DFT results

1. MgAg2GeTe4 (I-42m), temperature: 900, bands: hse06, doping: 19: Boltzmann transport at a constant relaxation time (r²SCAN's bands fitted to HSE06's, with spin-orbit coupling) thermopower at n = 10¹⁹ cm⁻³ and T = 900 K within the constant scattering time approximation -334 μV K⁻¹, m*_cond (10¹⁹ electrons/cm³, 900 K) 0.38 m_0, n-type complexity factor N_v*K* at 900 K and n = 10¹⁹ cm⁻³ 1.3, peak thermoelectric power factor (PF) for electrons at 900 K with a constant relaxation time of 10 fs 24.3 μW/(cm K²), maximum n-type power factor along the best axis at 900 K (τ = 10 fs) 34.6 μW/(cm K²), n-type PF_best/PF_worst at 900 K and the optimal doping for the best axis 6.4
2. Ga2In2AuAg3Te8 (P-4), temperature: 900, bands: hse06, doping: 19: Boltzmann transport at a constant relaxation time (r²SCAN's bands fitted to HSE06's, with spin-orbit coupling) thermopower at n = 10¹⁹ cm⁻³ and T = 900 K within the constant scattering time approximation -153 μV K⁻¹, m*_cond (10¹⁹ electrons/cm³, 900 K) 0.13 m_0, n-type complexity factor N_v*K* at 900 K and n = 10¹⁹ cm⁻³ 0.6, peak thermoelectric power factor (PF) for electrons at 900 K with a constant relaxation time of 10 fs 5.4 μW/(cm K²), maximum n-type power factor along the best axis at 900 K (τ = 10 fs) 5.5 μW/(cm K²), n-type PF_best/PF_worst at 900 K and the optimal doping for the best axis 1.1
3. NbSr2Li3P4 (P-3m1), temperature: 900, bands: hse06, doping: 19: Boltzmann transport at a constant relaxation time (r²SCAN's bands fitted to HSE06's, with spin-orbit coupling) thermopower at n = 10¹⁹ cm⁻³ and T = 900 K within the constant scattering time approximation -394 μV K⁻¹, m*_cond (10¹⁹ electrons/cm³, 900 K) 0.52 m_0, n-type complexity factor N_v*K* at 900 K and n = 10¹⁹ cm⁻³ 1.6, peak thermoelectric power factor (PF) for electrons at 900 K with a constant relaxation time of 10 fs 29.2 μW/(cm K²), maximum n-type power factor along the best axis at 900 K (τ = 10 fs) 35.7 μW/(cm K²), n-type PF_best/PF_worst at 900 K and the optimal doping for the best axis 1.4
4. Bi2Sn2Ca7 (R-3m), temperature: 900, bands: hse06, doping: 19: Boltzmann transport at a constant relaxation time (r²SCAN's bands fitted to HSE06's, with spin-orbit coupling) thermopower at n = 10¹⁹ cm⁻³ and T = 900 K within the constant scattering time approximation -453 μV K⁻¹, m*_cond (10¹⁹ electrons/cm³, 900 K) 0.92 m_0, n-type complexity factor N_v*K* at 900 K and n = 10¹⁹ cm⁻³ 1.5, peak thermoelectric power factor (PF) for electrons at 900 K with a constant relaxation time of 10 fs 24.7 μW/(cm K²), maximum n-type power factor along the best axis at 900 K (τ = 10 fs) 36.5 μW/(cm K²), n-type PF_best/PF_worst at 900 K and the optimal doping for the best axis 26.2
5. Ta2Au3Cu3Te8 (R3m), temperature: 900, bands: hse06, doping: 19: Boltzmann transport at a constant relaxation time (r²SCAN's bands fitted to HSE06's, with spin-orbit coupling) thermopower at n = 10¹⁹ cm⁻³ and T = 900 K within the constant scattering time approximation -541 μV K⁻¹, m*_cond (10¹⁹ electrons/cm³, 900 K) 2.39 m_0, n-type complexity factor N_v*K* at 900 K and n = 10¹⁹ cm⁻³ 0.9, peak thermoelectric power factor (PF) for electrons at 900 K with a constant relaxation time of 10 fs 22.6 μW/(cm K²), maximum n-type power factor along the best axis at 900 K (τ = 10 fs) 25.5 μW/(cm K²), n-type PF_best/PF_worst at 900 K and the optimal doping for the best axis 1.2
6. AgCuB2Se4 (P2221), temperature: 900, bands: hse06, doping: 19: Boltzmann transport at a constant relaxation time (r²SCAN's bands fitted to HSE06's, with spin-orbit coupling) thermopower at n = 10¹⁹ cm⁻³ and T = 900 K within the constant scattering time approximation -349 μV K⁻¹, m*_cond (10¹⁹ electrons/cm³, 900 K) 0.50 m_0, n-type complexity factor N_v*K* at 900 K and n = 10¹⁹ cm⁻³ 1.0, peak thermoelectric power factor (PF) for electrons at 900 K with a constant relaxation time of 10 fs 38.4 μW/(cm K²), maximum n-type power factor along the best axis at 900 K (τ = 10 fs) 53.6 μW/(cm K²), n-type PF_best/PF_worst at 900 K and the optimal doping for the best axis 2.1
7. ScSiTe3 (R-3), temperature: 900, bands: hse06, doping: 19: Boltzmann transport at a constant relaxation time (r²SCAN's bands fitted to HSE06's, with spin-orbit coupling) thermopower at n = 10¹⁹ cm⁻³ and T = 900 K within the constant scattering time approximation -492 μV K⁻¹, m*_cond (10¹⁹ electrons/cm³, 900 K) 0.81 m_0, n-type complexity factor N_v*K* at 900 K and n = 10¹⁹ cm⁻³ 2.6, peak thermoelectric power factor (PF) for electrons at 900 K with a constant relaxation time of 10 fs 42.2 μW/(cm K²), maximum n-type power factor along the best axis at 900 K (τ = 10 fs) 63.3 μW/(cm K²), n-type PF_best/PF_worst at 900 K and the optimal doping for the best axis 663.7